DFT results

hydroxylated tetragonal SrTiO3(001), SrO-ended, with 3.3 OH that bridge two Sr and 3.3 lattice OH per nm², etch step *Sr + *OH + HF(g) + H2O(g) → *Sr-F + H2O(g) + H2O(g) (HF turning OH into H2O, with H2O as the proton's relay, with its F going to Sr), in-plane supercell area: 1.21 nm2 by r²SCAN+rVV10 (remark: the surface is metastable, as it has a lower form) => r(Sr–F) for the newly formed bond, product 2.46 Å
hydrogen interstitial (H_i) in low-density amorphous InGaZnO4, density 5.53 g/cc, mean for O sites with a first coordination shell of 1 In, 1 Ga and 1 Zn by r2SCAN (remark: a learned potential made the glass; not checked against measurements) => energy relative to the average O site, charge +1 -0.12 eV